DFT results

Ta$_2$BaSe$_4$ (Pmm2, no. 25) / HSE06 with spin-orbit coupling / difference between the direct and fundamental band gaps (HSE06+SOC): 0.07 eV / E$_g$(HSE06) − E$_g$(HSE06+SOC): 0.17 eV
TlAgSe (Pnma) / HSE06 with spin-orbit coupling / difference between the direct and fundamental band gaps (HSE06+SOC): 0.10 eV / E$_g$(HSE06) − E$_g$(HSE06+SOC): 0.15 eV
GeSe2S (Cc) / HSE06 with spin-orbit coupling / difference between the direct and fundamental band gaps (HSE06+SOC): 0.28 eV / E$_g$(HSE06) − E$_g$(HSE06+SOC): 0.06 eV
ZnIn2As2Te (Imm2) / HSE06 with spin-orbit coupling / difference between the direct and fundamental band gaps (HSE06+SOC): 0.00 eV / E$_g$(HSE06) − E$_g$(HSE06+SOC): 0.18 eV
Bi$_4$O$_7$ (P$\bar{1}$, no. 2) / HSE06 with spin-orbit coupling / difference between the direct and fundamental band gaps (HSE06+SOC): 0.13 eV / E$_g$(HSE06) − E$_g$(HSE06+SOC): 0.05 eV
CsPbH3 (Pm-3m) / HSE06 with spin-orbit coupling / difference between the direct and fundamental band gaps (HSE06+SOC): 0.04 eV / E$_g$(HSE06) − E$_g$(HSE06+SOC): -0.27 eV / HSE06 gap w/o SOC: 0.00 eV
BiCl (P$\bar{3}$m1, no. 164) / HSE06 with spin-orbit coupling / difference between the direct and fundamental band gaps (HSE06+SOC): 0.27 eV / E$_g$(HSE06) − E$_g$(HSE06+SOC): -0.91 eV / HSE06 gap w/o SOC: 0.00 eV
BaW2P2Se2 (Pmm2) / HSE06 with spin-orbit coupling / difference between the direct and fundamental band gaps (HSE06+SOC): 0.08 eV / E$_g$(HSE06) − E$_g$(HSE06+SOC): 0.08 eV
K$_7$P$_3$ (R$\bar{3}$m, no. 166) / HSE06 with spin-orbit coupling / difference between the direct and fundamental band gaps (HSE06+SOC): 0.00 eV / E$_g$(HSE06) − E$_g$(HSE06+SOC): 0.02 eV
SnRbSb (P6$_3$mc, no. 186) / HSE06 with spin-orbit coupling / difference between the direct and fundamental band gaps (HSE06+SOC): 0.06 eV / E$_g$(HSE06) − E$_g$(HSE06+SOC): 0.15 eV
Pt$_4$Th$_3$Sb$_4$ (P$\bar{4}$3m, no. 215) / HSE06 with spin-orbit coupling / difference between the direct and fundamental band gaps (HSE06+SOC): 0.14 eV / E$_g$(HSE06) − E$_g$(HSE06+SOC): -0.05 eV
PdSiS3 (Cmmm) / HSE06 with spin-orbit coupling / difference between the direct and fundamental band gaps (HSE06+SOC): 0.23 eV / E$_g$(HSE06) − E$_g$(HSE06+SOC): 0.00 eV
Pb$_4$Sr$_{12}$Po$_3$Te$_{13}$ (R3m, no. 160) / HSE06 with spin-orbit coupling / difference between the direct and fundamental band gaps (HSE06+SOC): 0.04 eV / E$_g$(HSE06) − E$_g$(HSE06+SOC): 1.28 eV
Pt$_4$Zr$_3$Sb$_4$ (P$\bar{4}$3m, no. 215) / HSE06 with spin-orbit coupling / difference between the direct and fundamental band gaps (HSE06+SOC): 0.05 eV / E$_g$(HSE06) − E$_g$(HSE06+SOC): 0.12 eV
K$_3$P (P6$_3$/mmc, no. 194) / HSE06 with spin-orbit coupling / difference between the direct and fundamental band gaps (HSE06+SOC): 0.07 eV / E$_g$(HSE06) − E$_g$(HSE06+SOC): 0.00 eV
GeSeS2 (P212121) / HSE06 with spin-orbit coupling / difference between the direct and fundamental band gaps (HSE06+SOC): 0.02 eV / E$_g$(HSE06) − E$_g$(HSE06+SOC): 0.01 eV
SrSb$_2$ (P2$_1$/m, no. 11) / HSE06 with spin-orbit coupling / difference between the direct and fundamental band gaps (HSE06+SOC): 0.07 eV / E$_g$(HSE06) − E$_g$(HSE06+SOC): -0.07 eV
Bi$_2$PbAg$_2$Ba$_4$Te$_6$ (R$\bar{3}$m, no. 166) / HSE06 with spin-orbit coupling / difference between the direct and fundamental band gaps (HSE06+SOC): 0.15 eV / E$_g$(HSE06) − E$_g$(HSE06+SOC): -0.36 eV / HSE06 gap w/o SOC: 0.00 eV
chalcopyrite ZnGeP$_2$ / HSE06 with spin-orbit coupling / difference between the direct and fundamental band gaps (HSE06+SOC): 0.15 eV / E$_g$(HSE06) − E$_g$(HSE06+SOC): 0.01 eV
Sn$_2$PbHg$_3$Rb$_6$ (Cmcm, no. 63) / HSE06 with spin-orbit coupling / difference between the direct and fundamental band gaps (HSE06+SOC): 0.06 eV / E$_g$(HSE06) − E$_g$(HSE06+SOC): -0.40 eV / HSE06 gap w/o SOC: 0.00 eV
MoNbKO$_6$ (Cc, no. 9) / HSE06 with spin-orbit coupling / difference between the direct and fundamental band gaps (HSE06+SOC): 0.21 eV / E$_g$(HSE06) − E$_g$(HSE06+SOC): 0.01 eV
Pd3Sc2S6 (P63/mmc) / HSE06 with spin-orbit coupling / difference between the direct and fundamental band gaps (HSE06+SOC): 0.00 eV / E$_g$(HSE06) − E$_g$(HSE06+SOC): 0.00 eV
ZnAg$_5$Cs$_5$As$_4$ (P2/m, no. 10) / HSE06 with spin-orbit coupling / difference between the direct and fundamental band gaps (HSE06+SOC): 0.04 eV / E$_g$(HSE06) − E$_g$(HSE06+SOC): 0.01 eV
In$_2$CuAsS$_2$ (I$\bar{4}$m2, no. 119) / HSE06 with spin-orbit coupling / difference between the direct and fundamental band gaps (HSE06+SOC): 0.00 eV / E$_g$(HSE06) − E$_g$(HSE06+SOC): 0.01 eV